{"compound": "orthorhombic PbS2Sn", "space_group": "Amm2", "system": "+0.5% biaxial strain in the (001) plane", "method": "rSCAN", "theoretical Eg^dir [eV]": 1.149}
{"compound": "rhombohedral BiCa2I", "space_group": "R-3m", "system": "P2/m order with 50% unlike pairs", "method": "PBEsol", "theoretical band gap [eV]": 0.89}
{"compound": "monoclinic Co3Ge2Si2Zr", "space_group": "Pm", "method": "SG4", "mean atomic volume [Å3/atom]": 13.4}
{"compound": "monoclinic CH7N3O3", "space_group": "P2_1/c", "method": "RS-DDH", "theoretical band gap [eV]": 7.81}